formula, space group, system, method, substitution energy [eV]
rhombohedral PdMnTe, R3m, "Fe(Mn) center, site fraction 1/8", PBEsol, 0.9